DFT results

[RPBE//rev-vdW-DF2] reaction Mo((CH3)3CN)2(N(CH3)2)2* → Mo((CH3)3CN)2(N(CH3)2)* + N(CH3)2* on Mo(110) precovered with 4.6 O per nm², lateral cell area: 1.75 nm²: energy of the activated complex relative to the reactant in the gas phase = 0.91 eV, transition-state destabilisation relative to the clean surface, both energies referenced to the gas (positive = less stable) = 0.70 eV
[r2SCAN+rVV10//rev-vdW-DF2] reaction Ru(dmbd)(CO)3* → Ru(CO)3* + dmbd* on Ru(0001) precovered with 0.6 dmbd per nm², 1.59 nm² cell, dmbd: 2,3-dimethylbutadiene (remark: the same calculation in rev-vdW-DF2 missed its lab check on clean surfaces' barriers; DFT didn't follow the whole path): energy of the activated complex relative to the reactant in the gas phase = -2.85 eV